interstitial H in amorphous In-Ga-Zn oxide (In:Ga:Zn = 2:1:2), 161-atom sample no. 4
functional: hybrid DFT (HSE06)
remark: a learned potential made the glass; the activation energy is too high, to judge by measurements; corrected for the glass's own relaxation
long-range migration enthalpy E_m from the ground-state site, q = +1: 1.31 eV

amorphous 1:2:1 indium-gallium-zinc oxide, Zn atom (bonded to 3 O; to 4 O without the defect; 1.91 Å from the defect) at an O vacancy (charge 0; the missing O was bonded to 1 In, 2 Ga and 1 Zn; nearest metals Ga at 1.6 Å, In at 1.6 Å, Zn at 1.9 Å, Ga at 3.2 Å and Ga at 3.2 Å)
functional: LAK on r²SCAN geometries
remark: such values missed their lab check; a learned potential made the glass; includes a lasting rearrangement of the glass
zinc-67 quadrupolar coupling C_Q: 32.5 MHz

tetragonal LuOs2Si2 (#139), r2SCAN-relaxed structure
functional: r²SCAN + Boltzmann transport with a constant relaxation time
remark: this method missed its lab check on Hall coefficients for a constant mean free path
ordinary R_H (B ∥ a, B → 0, 295 K): 1.77 ×10⁻¹⁰ m³/C
low-field ordinary Hall coeff. (295 K, B ∥ c, n-type negative): 3.10 ×10⁻¹⁰ m³/C
directional mean of the ordinary Hall coefficient for ω_cτ ≪ 1 at 295 K (R_H < 0 for electrons): 2.21 ×10⁻¹⁰ m³/C

Σ3 asymmetric [1-10] tilt GB with boundary planes (44-5) and (-2-27) in CsCl-type RuAl
functional: DFT-PBEsol
remark: not checked against measurements
work of separation of the interface: 4.85 J/m^2

W-substitutional Nb in freestanding ML 2H-WS2
functional: rev-vdW-DF2
most stable charge state for E_F at midgap: -1 e

the reaction Mo(NH3)Br* → Mo(NH2)Br* + H* on Mo/N-terminated β-Mo2N(001)
functional: harmonic transition-state theory on r²SCAN+rVV10//rev-vdW-DF2
remark: the same calculation in rev-vdW-DF2 missed its lab check on barriers; the program warned about an electronic state
log10 k_b (s⁻¹ per site, unit coverages) at 300 °C: -2.8

methylated a-SiO2 representing SiOCH, with surface densities of 2.8 nm⁻² for Si-CH3 and 1.4 nm⁻² for OH, reaction O-H* + benzaldehyde → O-(benzaldehyde·H)*, slab cell with a surface area of 1.45 nm²
functional: HSE06-D3(BJ)//r²SCAN+rVV10
remark: r2SCAN+rVV10 missed its lab check on barriers; one patch of a glass that a learned potential made; the slab may have a lower form
ΔE_TS (vs. separated reactants): 0.74 eV

germanium, N-vacancy complex (V_Ge–N_Ge), spin magnetic moments of 1 and 0 μB in charge states 0 and -1, respectively
functional: HISS
remark: the spin is unsure; a lower electronic state was found; such barriers missed their lab check, and real ones can be far lower
electron capture barrier from Marcus theory (initial charge state 0): 0.20 eV
Marcus barrier for valence-band hole capture by the -1 charge state: 0.03 eV

hexagonal indium phosphide (#186), twin-like I3 (T2) stacking fault on (0001) planes
functional: PBEsol on r²SCAN geometries
remark: not checked against measurements
planar fault energy: -23.0 mJ/m²

cubic La4MgIr (#216), r2SCAN-relaxed structure
functional: PBEsol + Boltzmann transport with a constant mean free path
remark: the same calculation in r2SCAN missed its lab check
normal Hall coefficient at 295 K (low field, negative for n-type conduction): -2.17 ×10⁻¹⁰ m³/C

Si(111), with one CH3 on each top Si atom, O atom (in H2O, which has no bond to the surface; bonded to 2 H) of reacted H2O2 (split into H2O (with no bond to the surface) and O (on Si)), coverage 0.87 per nm²
functional: r²SCAN ΔSCF on r²SCAN+rVV10 geometries
remark: not checked against measurements; other products may be lower
initial-state part of the O 1s shift (relative to O bonded to H and O in gaseous H2O2): -1.77 eV

bare InAs film surface, (110) orientation, reaction SiMe3(NMe2) → SiMe3* + NMe2* (dissociative adsorption), lateral cell area of 1.57 nm²
functional: RPBE//r²SCAN+rVV10
remark: r2SCAN+rVV10 missed its lab check on barriers
activation energy from the adsorbed state: 1.60 eV
relative energy of the transition state (zero = separated reactants): 1.91 eV
backward reaction barrier: 0.91 eV
overall energy barrier (largest rise from any state to a later one): 1.91 eV

O2 on Se's site in free-standing monolayer 2H-WSe2
functional: r²SCAN+rVV10
remark: such values missed their lab check
(1−/0) acceptor level above the valence band: 1.95 eV
(1−/0) acceptor level below the conduction band: -0.25 eV
defect level ε(0/-1) with respect to the vacuum level: -3.39 eV

reaction CH2CHCO* + O* → CHCHCO* + OH* on the Ru(0001) surface
functional: harmonic transition-state theory on r²SCAN+rVV10//rev-vdW-DF2
remark: the same calculation in rev-vdW-DF2 missed its lab check on barriers
log10 of the forward rate constant in site⁻¹ s⁻¹ at 200 °C and unit coverages: -2.9
log10 of the forward rate constant in site⁻¹ s⁻¹ at 300 °C and unit coverages: 0.0
log10 of the forward rate constant in site⁻¹ s⁻¹ at 400 °C and unit coverages: 2.0
log10 k_b (s⁻¹ per site, unit coverages) at 300 °C: 2.9

amorphous In-Ga-Zn oxide (In:Ga:Zn = 4:2:3), O atom (bonded to 3 In and 1 Zn at 2.06 to 2.21 Å), defect-free, quenched sample 5
functional: HSE06 on r²SCAN geometries
remark: such values missed their lab check; a learned potential made the glass
NQCC C_Q for ¹⁷O: -2.04 MHz

Ta/N co-substituted polar orthorhombic ZrO2, Ta at 3.12% of the cation sublattice and N at 1.56% of the anion sublattice, stress-free, single Zr31TaO63N special quasirandom structure, collective polarization reversal through the Pbcm intermediate with oxygen crossing the cation planes
functional: r²SCAN+rVV10
average relative displacement of anions and cations on polarization reversal: 0.693 Å
Z* of an anion averaged over its travel: -2.02 e

splitting of chemisorbed CH3CHCH3 into adsorbed CH3CHCH2 and a hydrogen adatom on Si-terminated C54-type TiSi2(111)
functional: harmonic transition-state theory on optB88-vdW//rev-vdW-DF2
remark: the same calculation in rev-vdW-DF2 missed its lab check on barriers
log10 of the forward rate constant in s⁻¹ at 200 °C: -0.8
log10 of the forward rate constant in s⁻¹ at 300 °C: 1.5
log10 of the forward rate constant in s⁻¹ at 400 °C: 3.1
log10 k_b (s⁻¹ per site, unit coverages) at 300 °C: 5.0

initially bare wurtzite ZnO(10-10), after adsorbing 8.9 HCl per nm², reaction HCl(g) → HCl(surface, split or whole), 1.34 nm² cell
functional: RPA@PBEsol//r²SCAN+rVV10
remark: not checked against measurements; a rebuilt layer, which a real surface needn't reach
mean ΔE_rxn from zero up to this coverage: -1.57 eV

S_Se in free-standing puckered monolayer SnSe
functional: dielectric-dependent range-separated hybrid r²SCAN
remark: the defect holds the carrier little better than the perfect sheet does; such values missed their lab check
(2−/0) transition level above the valence band: 2.10 eV
(2−/0) transition level below the conduction band: 0.10 eV
defect level ε(0/-2) with respect to the vacuum level: -2.99 eV

reaction tmm* → CH2C(CH)CH2* + H* on Al-terminated θ-CuAl2(001), tmm: trimethylenemethane
functional: rev-vdW-DF2
remark: not checked against measurements; the surface itself rearranges
reaction energy E_rxn, non-interacting separate adsorbates: 0.76 eV

reactant complex of the gas-phase reaction Al(CH3CH(CH3)O)(CH3)2 + Si(OCH3)(OSiH3)3 → Al(OSi(OSiH3)3)(CH3)2 + CH3CH(CH3)OCH3, singlet; second reactant: a molecular model of a methoxy group; surface modeled: silica
functional: PW6B95-D3(BJ)//ωB97X-D3(BJ)
remark: not checked against measurements
relative enthalpy at 298 K (vs. separated reactants): -109.2 kJ/mol

amorphous Al2O3 with 7.2 OH per 100 Å² of surface, reaction SiH3(nBu) → SiH2(nBu)* + H* (SiH3(nBu) = butylsilane), slab cell with a surface area of 1.11 nm²
functional: ωB97M-V//r²SCAN+rVV10
remark: r2SCAN+rVV10 missed its lab check on barriers; includes a surface proton's move; one patch of a glass that a learned potential made; the slab has a lower form
activation barrier from the adsorbed state: 0.96 eV

gaseous NiCl2(NMe3)⁻, doublet, anion of: dichloro(trimethylamine)nickel
functional: ωB97X-D3(BJ)
vibrational zero-point energy: 3.406 eV

low-density amorphous InGaZnO4 (5.24 g/cm³), Zn atom (bonded to 4 O and 1 H; to 4 O without the defect; 2.01 Å from the defect) at interstitial H (charge -1; as H on metal; nearest metals In at 1.8 Å, Zn at 2.0 Å, Zn at 2.4 Å, Zn at 2.5 Å and In at 3.2 Å)
functional: HSE06 on r²SCAN geometries
remark: such values missed their lab check; a learned potential made the glass; usually not the lowest form at this charge
zinc-67 quadrupolar coupling C_Q: -28.7 MHz

gas-phase dissociative ionization e⁻ + EtC≡CEt → CH3CHCCCH2CH3 + H⁺ + 2 e⁻, parent molecule: 3-hexyne
functional: CCSD(T)//ωB97X-D3(BJ)
thermodynamic threshold (T = 0 K): 17.35 eV

gas-phase EI fragmentation PbOCl2 + e⁻ → [PbCl2]⁺ + O + 2e⁻
functional: r²SCAN-D4//ωB97X-D3(BJ)
remark: not checked against measurements
thermodynamic threshold (T = 0 K): 10.90 eV

an O vacancy near the interface of amorphous SiO2 on amorphous InGaZnO4, 1.2 Å into the amorphous InGaZnO4 from interface 2, at a site bonded to 3 In
functional: hybrid DFT (HSE06)
remark: one site in one model; one charge is only metastable; the glass itself may hold the carrier; not converged with the cell's size; an unsure charge correction; this method missed its lab check; includes rebonding
mass-weighted displacement ΔQ between charge states 0 and -2: 31.9 amu^½ Å

surface dissociation step CH3CHCHC(CH3)O* + * → CH3CCHC(CH3)O* + H* on Al/Ir-terminated IrAl(110)
functional: harmonic transition-state theory on rev-vdW-DF2
remark: this method missed its lab check on barriers
log10 of the forward rate constant in s⁻¹ at 200 °C: 6.1
log10 of the forward rate constant in s⁻¹ at 300 °C: 7.4
log10 of the forward rate constant in s⁻¹ at 400 °C: 8.3
log10 k_b (s⁻¹ per site, unit coverages) at 300 °C: 4.0
log10 of the fraction of gas-phase collisions with the surface that lead to reaction at 300 °C: 0.0

gas-phase dissociative electron attachment e⁻ + SiMe2(NiPr2) → SiMe2 + NiPr2⁻
functional: B2GP-PLYP-D3(BJ)//ωB97X-D3(BJ)
remark: not checked against measurements
thermodynamic threshold (T = 0 K): 2.11 eV

N/Ti-terminated TiN(100) with adsorbed Ti(NH2)I3
functional: optB88-vdW//rev-vdW-DF2
remark: the same calculation in rev-vdW-DF2 missed its lab check
reaction energy to form it from solid titanium and gaseous HI, NH3 and H2: -8.21 eV

amorphous 1:3:2 indium-gallium-zinc oxide, O atom (bonded to 1 In, 1 Ga and 1 Zn at 1.84 to 2.13 Å), no defects, quench #1
functional: HSE06 on r²SCAN geometries
remark: such values missed their lab check; a learned potential made the glass
NQCC C_Q for ¹⁷O: 3.56 MHz

polar orthorhombic (Pca21) ZrO2 with La on 6.25% of the cation sites and compensating vacancies on 1.56% of the O sites, (001) film at +1% biaxial strain, one quasi-random Zr30La2O63 cell, single domain, axis 1 the long one and 3 along the polarization as counted from fluorite
functional: DFT-PBEsol
remark: not checked against measurements
piezoelectric strain coefficient d33,f of a clamped thin film, normal to the film plane: -5.72 pm/V